First-principles data

DFT-LDA gives ScZnGaSi (space group Pmmm, orthorhombic) a mean atomic volume of 15.2 Å³ per atom.
r2SCAN meta-GGA gives SrLaAuSTe2 (space group Cmcm) (+0.8% biaxial strain in the (001) plane) a mean atomic volume of 29.8 Å³ per atom.